First-principles data

Within DFT (PBE), a (010)-oriented surface of HfN₃NbZr in No. 44 (4.5 Å thick film) is found to have a workfunction of 2.7 eV.
Within DFT (PBEsol), the (110) surface of GeCSi4 in P-1 (13.8 Å film) is found to have a surface formation energy of 1.9 J/m2.
Ga₂NiZn in No. 164 was studied in DFT (PBE), where its total DOS at the Fermi energy equals 0.500 states/eV per atom and its avg. Fermi velocity v_F equals 8.029 10⁵ m/s.
AlGa₃In₂P₆ in No. 8 was studied in BLYP (remark: doubtful: it includes the strain energy of another functional's geometry), where its formation energy per atom equals -0.4 eV atom⁻¹.
Substitutional Sb on the Mo site in MoS₄W in No. 187 (1 out of 4) was studied in PBE+D3(BJ), where its length of lattice vector a equals 3.230 angstrom, its unit-cell parameter c equals 11.95 angstrom, its avg. dopant–NN distance (6 neighbors) equals 2.522 angstrom and its atomic volume change ΔΩ/Ω_0 equals 3.766 %.
AlInGa2As4 in Pm was studied in DFT (PBE), where its density equals 4.815 g/cc, its mean NN distance equals 2.502 angstrom, its mean bond length at the In site for 4-fold coordination equals 2.634 angstrom and its mean bond length at the Al site for 4-fold coordination equals 2.482 angstrom.
Substitutional Si on the N site (site 1 of 2) in BN (boron nitride) in No. 187 (1 out of 24) was studied in r2SCAN+rVV10, where its length of lattice vector a equals 2.511 angstrom, its unit-cell parameter c equals 7.215 angstrom, its avg. dopant–NN distance (3 neighbors) equals 1.921 angstrom and its atomic volume change ΔΩ/Ω_0 equals 11.86 %.
Within DFT (PBEsol), a nanosheet of Hf₂O₆Sn is found to have a CBM depth below vacuum of 4.6 eV.
The neutral S vacancy (next to 2 Mo and 1 W) in a sheet of MoS₆W₂ (supercell of 27 atoms) was studied in HSE06@PBE, where its calculated widest DOS gap near the Fermi level E_F equals 1.503 eV and its calculated energy separation between the highest filled and lowest empty states equals 1.503 eV.
Within DFT (PBEsol), a nanosheet of Ga₂In₂SSe₃ is found to have a mean NN distance of 2.511 angstrom, a thickness t measured between outermost atomic centres of 5.142 angstrom, a length of lattice vector a of 3.819 angstrom, a cell length b of 6.610 angstrom, a mean bond length at the S site for 3-fold coordination of 2.404 angstrom and a mean bond length at the Se site for 3-fold coordination of 2.568 angstrom.
Al substituting for Si (site 4 of 5) in SnSi5 in P-3m1 (1 in 30) was studied in DFT-LDA, where its energy of substitution equals 0.4 eV.
Within SevenNet-0 (machine-learned potential), the neutral Li vacancy in H₄Li₂Pt in No. 139 (28-atom supercell, elemental reference states) (remark: doubtful: it relaxed to a cell whose proportions differ from the given one's by over 8%) is found to have a defect formation enthalpy ΔH_f of 1.5 eV.
Neutral antisite Al on the In sublattice in AlAs₂GaIn₂Sb₂ in No. 25 (supercell of 32 atoms) was studied in DFT (PBE), where its calculated energy separation between the highest filled and lowest empty states equals 0.000 eV.
A (112̄0)-oriented surface of BaGa₄Sn in No. 156 (9.5 Å thick film) was studied in DFT (PBEsol), where its near-Fermi-level density of states (DOS, window half-width ≈ 0.2 eV) equals 0.427 states/eV per atom.
Substitutional W on the Mo site in KMo₃S₃ in No. 176 (8.33% W-doped) was studied in DFT-LDA, where its length of lattice vector a equals 8.526 angstrom, its unit-cell parameter c equals 4.371 angstrom, its avg. dopant–NN distance (10 neighbors) equals 2.592 angstrom and its atomic volume change ΔΩ/Ω_0 equals 0.221 %.
The (100) surface of HfTiO4 in I-4m2 (7.8 Å film) was studied in HSE06 hybrid DFT, where its calculated lowest direct bandgap equals 4.844 eV.
A (100)-oriented surface of Cu3Ti-type Cu₃Sn (4.3 Å thick film) was studied in r2SCAN meta-GGA (remark: doubtful: it includes the strain energy of another functional's geometry), where its surface formation energy equals 1.0 J/m2.
The (110) surface of rutile ZnF2 in P42/mnm (10.2 Å film) was studied in PBE+D3(BJ), where its IP equals 8.0 eV.
Within DFT (PBE), B1 indium nitride is found to have a near-Fermi-level density of states (DOS, window half-width ≈ 0.4 eV) of 0.022 states/eV per atom.
MoW in No. 65 was studied in PET-MAD-S 1.6 (machine-learned potential), where its formation energy per atom equals 0.0 eV atom⁻¹.
A (001)-oriented slab of Mo₅W₂ (t_film ≈ 10 Å, surface ∥ parent {411}_cubic, outermost Mo → Ta) was studied in DFT (PBE), where its workfunction equals 3.6 eV.
A (100)-oriented surface of PVZr in No. 62 (13.1 Å thick film) was studied in r2SCAN meta-GGA, where its workfunction equals 4.6 eV.
A sheet of monoclinic InSe in C2/m (3 layers) was studied in PBE+D3(BJ), where its mean NN distance equals 2.683 angstrom, its thickness t measured between outermost atomic centres equals 12.32 angstrom and its avg. interlayer spacing equals 4.523 angstrom.
Within PBE+D3(BJ), S₃Sb₄SeTe₂ in No. 6 is found to have a formation energy per atom of -0.3 eV atom⁻¹.
A (100)-oriented surface of AlAsCr₂ in No. 4 (9.3 Å thick film) was studied in DFT (PBEsol) (remark: doubtful), where its near-Fermi-level density of states (DOS, window half-width ≈ 0.2 eV) equals 0.762 states/eV per atom, its spin polarization around the Fermi energy equals 5.99 % and its maximum atom-resolved spin moment equals 2.317 Bohr magnetons.
A (100)-oriented surface of PbSnTe₄Tl₂ in No. 12 (14.8 Å thick film) was studied in DFT-LDA, where its workfunction equals 4.4 eV.
A nanosheet of S₃Sb₄Te₃ in No. 12 (number of layers: 1) was studied in r2SCAN+D3(BJ) (remark: doubtful: it includes the strain energy of another functional's geometry), where its formation energy per atom equals -0.1 eV atom⁻¹.
The (100) surface of TeSe5 in C2 (21.0 Å film) was studied in DFT (PBEsol), where its IP equals 5.5 eV.
Within DFT (PBE), HfSiTe₄ in No. 36 is found to have an average volume per atom of 31 Å3/atom.
N₂NbTi in No. 123 was studied in DFT (PBEsol), where its length of lattice vector a equals 3.042 angstrom, its unit-cell parameter c equals 4.294 angstrom, its density equals 7.053 g/cc, its mean NN distance equals 2.147 angstrom and its mean bond length at the N site for 6-fold coordination equals 2.150 angstrom.
A (100)-oriented surface of HfN₆Ti₅ in No. 12 (12.9 Å thick film) was studied in DFT (PBE), where its workfunction equals 2.9 eV.
Within MACE-MPA-0 (machine-learned potential), the (010) surface of Hf2CuAl3 in Cm (6.4 Å film) is found to have a surface formation energy of 1.6 J/m2.